Simulation summary

At the RPBE level, the In–P complex (In_Ge–P_Ge) in diamond-cubic Ge (C3v-symmetric defect of charge 0, computed at the measured unit-cell dimensions) shows an average P–Ge bond length (3 bonds of the defect P, 64-site supercell, single k-point) of 2.387 angstrom.